Compound  Symmetry  System  Method  Remark  Result
undercoordinated Si atom with three O neighbours near the interface of 4H-SiC/SiO2 on the polar faces of the 4H-SiC  -  4.6 Å into the amorphous SiO2 from interface 1, the Si face, (0001), of 4H-SiC against SiO2, total charge 0, reaction: Si-Cl + H2O → Si-OH + HCl  r2SCAN+rVV10  one path at one site in one model; an end point may not be fully relaxed; a higher saddle may be missing; not checked against measurements  energy at the top of the reaction barrier, taking the isolated uncharged passivated site plus H2O in vacuum as zero 0.85 eV
M-phase (P21/c) ZrO2 (110) film with 8 layers of metal ions and vacuum on both sides  -  1 substitutional (NH)_O per 39 Å² of each surface  HSE06 on r2SCAN+rVV10 geometries  not checked against measurements; sensitive to the arrangement of H  magnitude of the vacuum-level offset between the two faces 0.00 eV; ΔIP vs. bare film (bulk VBM reference, mean of both surfaces) -0.27 eV
α-quartz SiO2  P3221  vacancy of O, charge +1, spin 1/2, about C1 symmetry, nucleus: O with 2 Si at 1.61 to 1.62 Å, 1.62 Å from the atom with the most spin, the highest in isotropic coupling's size of 3 such  HSE06 hybrid DFT  this charge is never the stable one  principal component of A(¹⁷O) with the smallest absolute value -86.1 MHz; ¹⁷O principal hyperfine coupling constant (middle by magnitude) -87.1 MHz; ¹⁷O A-tensor eigenvalue of largest magnitude -111 MHz; core spin-polarisation contribution to A_iso(¹⁷O) 4.68 MHz
a-InGaZnO (In:Ga:Zn = 1:2:1)  -  Zn atom (bonded to 4 O at 1.93 to 2.00 Å), quenched sample no. 4, free of defects  r2SCAN with semicore states  such values missed their lab check; a learned potential made the glass  zinc-67 quadrupolar coupling C_Q 29.2 MHz
an isolated pair of neutral B and W atoms  -  lowest electronic state found, spin-unrestricted  scalar-relativistic r2SCAN  spin-contaminated, so the true ground state's may differ  Nα − Nβ at R = 1.3 Å 1; Nα − Nβ at R = 1.4 Å 1; Nα − Nβ at R = 1.5 Å 1
fluorinated α-Al2O3(0001) with 15.3 F/nm²  -  reaction AlI* + 2 F* → Al vacancy + AlF2I(g) at a top Al atom (originally bonded to 3 O and 3 F), lateral cell area of 1.37 nm²  rev-vdW-DF2//r2SCAN+rVV10  not checked against measurements  etch product desorption energy 2.51 eV
β-Ga2O3  -  pair made of a lithium atom occupying a gallium lattice site and hydrogen in an interstitial position (Li_Ga–H_i), charge -1, at a 4-fold site of Ga, Cs symmetry, local vibrational mode: the highest of 2, mainly a stretch of O-H  PBEsol at r2SCAN's lattice  -  harmonic wavenumber 3493 cm⁻¹
Y-doped wurtzite Al0.83Sc0.17N with Y on 16.7% of cation sites  -  0 GPa, one Al32Sc8Y8N48 quasirandom supercell, spatially uniform +P to −P switching through P6_3/mmc  r2SCAN+rVV10  -  ferroelectric polarization Ps along c, half of the total reversal 2P_s 107.6 μC/cm²; mean distance moved by the anions relative to the cations 1.078 angstrom; average effective charge carried by an anion during switching -2.99 e
NiAl  Pm-3m  cobalt atom occupying an aluminum lattice site (Co_Al), rich conditions defined by equilibrium with the elemental solids or by vacancy formation energies falling to zero, other intermetallic or compound phases disregarded  r2SCAN meta-GGA  not checked against measurements  Co impurity formation energy in the Ni-rich limit, referenced to bulk Co 0.18 eV; Co impurity formation energy in the Al-rich limit, referenced to bulk Co 1.23 eV
gas-phase dissociative electron attachment e⁻ + MoO2Me → Mo(O)Me⁻ + O  -  -  ωB97M-V//ωB97X-D3(BJ)  not checked against measurements; a ground state's spin is unsure  thermochemical onset at 0 K 5.28 eV
the gas-phase dissociative electron attachment e⁻ + BH2(NH2) → BH(NH2)⁻ + H  -  -  r2SCAN-D4//ωB97X-D3(BJ)  not checked against measurements  thermochemical onset at 0 K 4.61 eV
ordered Hf0.5Zr0.5O2  Pc  pair made of an oxygen vacancy and hydrogen in an interstitial position (V_O–H_i), ordered alloy, ground-state structure in each charge state  r2SCAN meta-GGA  not checked against measurements  lowest diagonal component of the elastic dipole tensor in its principal axes, for charge state -1 and a Fermi level at the valence band edge (positive if it swells the crystal) -3.4 eV; intermediate principal value of the force dipole tensor (elastic dipole, positive for dilation of the crystal) in the -1 charge state, EF at the valence band top -1.0 eV; largest elastic dipole eigenvalue at charge -1, Fermi energy at the valence-band maximum (positive if the lattice expands) 8.2 eV
bulk SiGe (F-43m) in which 0.926% of the silicon sites are occupied by antimony (impurity density 2.2×10²⁰ cm⁻³)  -  long-range-ordered alloy, regularly spaced neutral dopants, constrained to the pristine r2SCAN cell, no SO coupling  TASK on r2SCAN geometries  the same calculation in HSE06 missed its lab check  calculated energy gap change of the dopant-free host with an equal number of excess electrons in a homogeneous neutralizing background -0.008 eV; electron optical mass in the jellium-doped pure host at equal carrier density 0.306 m0; unscreened plasma frequency of the undoped host with the same number of electrons in a jellium background 0.989 eV
amorphous In-Ga oxide (In:Ga = 3:1)  -  O atom (bonded to 3 In and 1 Ga; 2.81 Å from the defect) at an O vacancy holding one H (charge -1; as H on metal; the missing O was bonded to 3 In and 1 Ga; nearest metals In at 2.0 Å, Ga at 2.1 Å, In at 2.5 Å, In at 3.3 Å and In at 3.6 Å)  HSE06 on r2SCAN geometries  such values missed their lab check; a learned potential made the glass; it may ionize in a larger cell; metals trap two of the electrons, and in HSE06 such forms are almost never as stable as charge +1; includes a lasting rearrangement of the glass  ¹⁷O QCC (C_Q) 2.74 MHz
zincite (ZnO)  -  oxygen vacancies, q = +2, without phonon-carrier scattering, orientational average  HSE06 (partly with r2SCAN force constants) + T-matrix and Boltzmann transport  the same calculation in r2SCAN missed its lab check on dopants that give free carriers; the defect's scattering is probably a little low; a lower structure may have been missed; this charge state may not be the stable one  κL at room temperature with 1 × 10¹⁷ defects/cm³ 54.1 W/(m·K); lattice thermal conductivity at room temperature for a defect concentration of 1 × 10¹⁸ cm⁻³ 53.4 W/(m·K); phononic thermal conductivity at room temperature with 1 × 10¹⁹ defects per cubic centimetre 48.3 W/(m·K); phononic thermal conductivity at room temperature with 1 × 10²⁰ defects per cubic centimeter 31.2 W/(m·K); κL at room temperature with 1 × 10²¹ defects/cm³ 12.1 W/(m·K)
Si(100)-(2×1), with one H on each dimer atom  -  reaction Si-H* + SiMe3(OEt) → Si-SiMe3* + EtOH (ligand exchange on a hydrogen-ended surface), 1.18 nm² cell  r2SCAN+rVV10  -  new Si-Si bond length in the product 2.37 angstrom